GaAs (110) surface, bare before adsorption, with 5.9 × 10¹⁴ H atoms/cm² adsorbed, removal of one surface atom as AsH3(g), 1.35 nm² surface cell / rev-vdW-DF2//r2SCAN+rVV10 (remark: not checked against measurements; an upper bound) / E_removal (easiest site found, any ligands from the surface) 2.07 eV